When a parallel bilayer of CdCl2 on GaSe with its upper layer shifted 5/6 of the cell's long diagonal from AbbA AbC stacking (letters read from the bottom, capitals for anions, all layers strained to one lattice, AbbA BcA stacking at 1/3) is calculated with r²SCAN+rVV10 (remark: not checked against measurements), the stacking energy ΔE referenced to AbbA BcA is 37.80 meV per unit cell, the vertical separation between the closest atomic planes of neighboring layers is 3.543 Å and the potential step ΔV (upper minus lower vacuum) is 26.7 mV.
We ran rev-vdW-DF2 on a bilayer of PtSSe (Se-Pt-S from the bottom) on GaS midway between AbbA BcA and AbbA CaB stacking (site letters run upward, cations lowercase and anions uppercase, layers constrained to equal in-plane lattice constants) (remark: not checked against measurements; sensitive to the choice of valence shells) and found that its stacking energy ΔE referenced to AbbA BcA is 11.73 meV per unit cell and its vertical separation between the closest atomic planes of neighboring layers is 3.234 Å.